Simulation summary

* baddeleyite (zirconia), $\mathrm{Hf_{Zr}}$–$\mathrm{Al_{Zr}}$ pair, charge 0, spin 1/2, about C1 symmetry, nucleus: Zr with 7 O at 2.05 to 2.32 Å, 2.32 Å from the atom with the most spin: DD-PBE0 on HSE06 geometries (remark: a lower, rearranged state exists; the isotropic part is numerically unsure by about 3 MHz; the isotropic part lacks core polarization) isotropic ⁹¹Zr HFCC 8.06 MHz